Computed values

[Boltzmann equation in PET-OMat, on a structure that the potential relaxed and DFT didn't] tetragonal As4MgTb4Te in I-4, No. 82, temperature: 300 (remark: without scattering by electrons; metallic, and in good metals electrons carry most of the heat; the lattice part leaves out scattering by electrons, so may be too high): Tr(κ_L)/3 at 300 K (BTE, ML interatomic potential) = 3.04 W/m·K, highest principal lattice thermal conductivity at 300 K from the Peierls–Boltzmann equation with a machine-learned force field = 3.37 W/m·K, Boltzmann-transport lattice thermal conductivity κ_l along the poorest-conducting direction at 300 K from a machine-learned force field = 2.88 W/m·K, ratio of maximum to minimum directional lattice thermal conductivity at 300 K from the Boltzmann transport equation with a machine learning interatomic potential = 1.17, average isotopically pure lattice thermal conductivity at 300 K (BTE, machine-learning potential) = 3.05 W/m·K, lattice thermal conductivity along the a axis at 300 K from the Boltzmann transport equation with a machine learning interatomic potential = 2.88 W/m·K
[r2SCAN] rhombohedral MoOs3Si4 in R3, No. 146: shear elastic modulus = 93 GPa, Young modulus = 246 GPa
[r2SCAN] cubic Co7Ge in Fm-3m, No. 225, (110) surface: vacuum work function = 4.54 eV
[r2SCAN] Os2GeSi2 in Pbcn: heat of formation = -0.28 eV/atom